First-principles data

* ordered Ta0.5Nb0.5N [No. 156]: GGA-PBE D(EF) 0.253 states/eV per atom, mean Fermi velocity ⟨vF⟩ 3.198 10⁵ m/s
* ordered W0.5Mo0.5O3 [No. 99], under an applied pressure of 3 GPa: GGA-PBEsol softest optical mode frequency at q = 0 (negative if unstable) -357.7 cm^-1
* K2SnCSiO7 [No. 11]: SevenNet-0 (machine-learned potential) volume 16 Å³/atom
* Hf5MoC4 [No. 164]: vdW-DF-cx computed Eg 0.0 eV
* GeSc2SeTe3 [Imm2], +3% biaxial strain in the (100) plane: GGA-PBE maximum distance from Se to its first-shell neighbors 2.889 Å, relative change in the (100) interplanar spacing -0.668 %
* Ni3Fe3Sn2 [No. 187]: GGA-PBEsol volume 13 Å³/atom
* PtPdGe2 [No. 11], ε_[010] = +1.5%, uniaxial: GGA-PBEsol N(E) within ~0.2 eV of EF 0.259 states/eV per atom, energy relative to the unstrained structure 0.997 meV atom⁻¹, uniaxial stress (+ tensile, − compressive) 1.404 GPa
* Hf2V [No. 164], -2% equibiaxial strain in (0001): GGA-PBE N(E) within ~0.2 eV of EF 1.067 states/eV per atom, energy relative to the unstrained structure 10.18 meV atom⁻¹, mean in-plane normal stress in the tension-positive convention -4.181 GPa
* NaFeSn2O6 [No. 15], -0.8% equibiaxial strain in (001): r²SCAN (remark: not the ground state; doubtful) mh* (harmonic average over directions) 2.126 mₑ
* Cu3Au-type MnPt3: GGA-PBEsol total magnetic moment per atom 1.0 μB/atom [lab value: saturation moment per atom = 1.01 μB (Cu3Au type, 0 K, ordered state)]
* Mn3Co3Pt2 [No. 99], -1% equibiaxial strain in (001): MACE-MPA-0 (machine-learned potential) (remark: not the ground state) volume 13 Å³/atom
* Ga3Al3As5Sb [No. 156], +2% equibiaxial strain in (0001): PET-OMat-S (machine-learned potential) energy relative to the unstrained structure 8.329 meV atom⁻¹, mean in-plane normal stress in the tension-positive convention 2.561 GPa
* W2IrCu [No. 25]: PET-OMat-S (machine-learned potential) softest optical mode frequency at q = 0 (negative if unstable) 79.38 cm^-1
* HfWTaC3 [No. 156]: GGA-PBE volume 11 Å³/atom
* MgSn2ZnO4 [No. 44], under an applied pressure of 3 GPa: r2SCAN+rVV10 volume 15 Å³/atom
* 1T-tantalum diselenide: PBE+D3(BJ) N(E) within ~0.2 eV of EF 0.487 states/eV per atom, mean Fermi velocity ⟨vF⟩ 5.670 10⁵ m/s, arithmetic mean of the Voigt and Reuss shear moduli 36.29 GPa, Hill-averaged Young's modulus 87.19 GPa, elastic modulus C11 149.2 GPa, elastic modulus C12 24.55 GPa